HSE06 on r2SCAN geometries predicts that an O atom (bonded to 2 Ga and 1 Zn; 2.73 Å from the defect) at an O vacancy (charge 0; the missing O was bonded to 2 Ga and 1 Zn; nearest metals Ga at 1.5 Å, Ga at 1.6 Å, Zn at 2.4 Å, Ga at 3.3 Å and Zn at 3.5 Å) in a-In–Ga–Zn–O with cation ratio In:Ga:Zn = 1:3:6 (remark: such values missed their lab check; a learned potential made the glass) has a ¹⁷O quadrupole coupling constant (C_Q) of 4.91 MHz.